crystal; symmetry; theory; result
trigonal MnTlSbCl6; No. 149; r²SCAN + SOC; magnetic anisotropy constant 0.0050 MJ/m³
rhombohedral Al4PdNiCo2; No. 166; r²SCAN + SOC; "magnetic anisotropy constant -0.0070 MJ/m³; magnetic anisotropy energy -0.0022 meV per magnetic atom"
orthorhombic NiV; No. 51; r²SCAN + SOC; "magnetic anisotropy constant 0.067 MJ/m³; magnetic anisotropy energy 0.0099 meV per magnetic atom"
orthorhombic Cr6V5Ti; No. 71; r²SCAN + SOC; "magnetic anisotropy constant 0.0021 MJ/m³; magnetic anisotropy energy 0.0002 meV per magnetic atom"
rhombohedral Ni9Mg2La; No. 166; r²SCAN + SOC; "magnetic anisotropy constant -0.052 MJ/m³; magnetic anisotropy energy -0.0057 meV per magnetic atom"
rhombohedral VRbFr2F6; No. 166; r²SCAN + SOC; "magnetic anisotropy constant -0.092 MJ/m³; magnetic anisotropy energy -0.12 meV per magnetic atom"
tetragonal CrBiGeO6; No. 102; r²SCAN + SOC; "magnetic anisotropy constant -0.11 MJ/m³; magnetic anisotropy energy -0.068 meV per magnetic atom"
Sc2Mn3Ni; C2/m; r²SCAN + SOC; "magnetic anisotropy constant 0.33 MJ/m³; magnetic anisotropy energy 0.066 meV per magnetic atom"
YMnGa2; Cmcm; r²SCAN + SOC; magnetic anisotropy constant 0.27 MJ/m³
rhombohedral Al2EuAs2O7; No. 155; r²SCAN + SOC; "magnetic anisotropy constant 0.12 MJ/m³; magnetic anisotropy energy 0.14 meV per magnetic atom"
Mn4GeAs3; Pmm2; r²SCAN + SOC; "magnetic anisotropy constant 0.014 MJ/m³; magnetic anisotropy energy 0.0031 meV per magnetic atom"
rhombohedral Fe9Ti2La; No. 166; r²SCAN + SOC; "magnetic anisotropy constant 0.93 MJ/m³; magnetic anisotropy energy 0.091 meV per magnetic atom; magnetic anisotropy field 1.9 T; magnetic hardness parameter 0.88; bound on the energy product 299 kJ/m³"